Calculated properties

rev-vdW-DF2//r2SCAN+rVV10 predicts that the reaction [C2H3O2]* + Ru(tmm)(CO)3 → [C2H3O2]Ru(tmm)(CO)2* + CO (Ru(tmm)(CO)3 = tricarbonyl(trimethylenemethane)ruthenium) at a full inhibitor layer of acetic acid (bound by AcOH + OH* → C2H3O2* + H2O; 3.4 per nm²) on amorphous WO3 with 4.1 OH per nm² (a model of tungsten's native oxide) (1.46 nm² cell) (remark: not checked against measurements; one patch of a glass that a learned potential made) has a ΔE, separated reactants → adsorbed products of 0.96 eV and a net reaction energy with reactants and products at infinite separation of 1.09 eV. RPBE//r2SCAN+rVV10 predicts that the etch step (*Si)2(*SiCl)SiCl + H2O(g) → (*Si)2(*SiCl)Si(OH) + HCl(g) (H2O replacing Cl) on Cl-terminated Si(100)-(2×1) (one Cl per dimer atom) (in-plane cell area of 1.18 nm²) (remark: not checked against measurements) has an adsorption energy ΔE_ads of the unreacted species (more negative = more strongly bound) of 0.31 eV, a reaction energy ΔEr (free reactants → free products) of 0.09 eV, an energy of reaction from infinitely separated reactants to surface-bound products prior to desorption of 0.86 eV and an energy required to desorb the volatile reaction product of -0.77 eV. HISS predicts that As on N's site in β-Si3N4 [P63/m] (on the N site with 3 Si neighbours at a mean 1.74 Å, net spin 1 μB at charge +1 and 0 μB at charge 0, in a metastable form at charge +1) (remark: one charge is never the lowest (negative U); such values missed their lab check) has a photoluminescence linewidth at 0 K for recombination of a conduction-band electron with the defect in charge state +1 of 0.57 eV. DFT (LDA) predicts that a 5-layer stack of WSe2 in AbA BaB AcA CaC AcA stacking (bottom-up stacking notation, uppercase anions) (remark: not checked against measurements) has a VB edge position relative to E_vac on the upper side of -5.083 eV and a conduction band edge with respect to the vacuum level above the slab of -4.141 eV.